Simulation summary

Calculations on SnCN2 (R-3m) with PET-OMAD-S (machine-learned potential) yield a formation energy of 0.18 eV per atom. Calculations on GeSiO3 (P2/c) with PBEsol yield a formation energy of -2.15 eV per atom. Calculations on Mo5Cu2 (C2/m) with PET-OMat-S (machine-learned potential) yield a formation energy of 0.31 eV per atom. Calculations on V8Ni (I4/mmm) with OFR2 (remark: doubtful: it includes the strain energy of another functional's geometry) yield a formation energy of -0.07 eV per atom. With LDA, we obtain for Hf5RhIr4 (P4/mmm) (remark: doubtful: it includes the strain energy of another functional's geometry) a formation energy of -0.88 eV per atom. Calculations on Co2FePd (P4/nmm) with r2SCAN yield a formation energy of -0.11 eV per atom. Calculations on Zn7PbSe7Te (P3m1) with PET-OMAD-S (machine-learned potential) yield a formation energy of -0.56 eV per atom. With RPA@r²SCAN, we obtain for YAgO2 (R-3m) a formation energy of -2.50 eV per atom. Calculations on MgPb4S3Se2 (I4/mmm) with PBEsol yield a formation energy of -0.67 eV per atom. With PBEsol, we obtain for CaCu (P63/mmc) a formation energy of -0.09 eV per atom. With PET-OMat-S (machine-learned potential), we obtain for Ga4SSeTe4 (R3m) (remark: doubtful: it includes the strain energy of another functional's geometry) a formation energy of -0.21 eV per atom. Calculations on WTa3S8 (P-6m2) with mBEEF (remark: doubtful: it includes the strain energy of another functional's geometry) yield a formation energy of -0.95 eV per atom. Calculations on Y3RuGa3Ge2 (P-62m) with HSE06 yield a formation energy of -0.87 eV per atom. Calculations on Ti3Ru4Ge4 (Immm) with r2SCAN yield a formation energy of -0.44 eV per atom. Calculations on TlRbK2Cl4 (P2/m) with WC yield a formation energy of -1.73 eV per atom. Calculations on CsGeBiI6 (P-31c) with PBEsol yield a formation energy of -0.85 eV per atom. With AM05, we obtain for Rb2MgH4 (I4/mmm) a formation energy of -0.30 eV per atom. Calculations on Co2PtCu (Pmmm) with SOGGA yield a formation energy of 0.04 eV per atom. With PBEsol, we obtain for RbLiCoSe2 (I-4m2) (remark: not the ground state) a formation energy of -0.73 eV per atom. With LDA, we obtain for Cu5Ir (P4/mmm) (remark: doubtful: it includes the strain energy of another functional's geometry) a formation energy of 0.11 eV per atom. Calculations on MnS5F (C2) with r²SCAN+rVV10 (remark: doubtful: it includes the strain energy of another functional's geometry) yield a formation energy of -0.63 eV per atom. Calculations on La3Mn2O7 (I4/mmm) with r2SCAN yield a formation energy of -3.05 eV per atom. With r2SCAN, we obtain for Mg2TaPt4Si3 (P-4m2) a formation energy of -0.66 eV per atom. Calculations on In2Al6As7P (P3m1) with r2SCAN yield a formation energy of -0.55 eV per atom.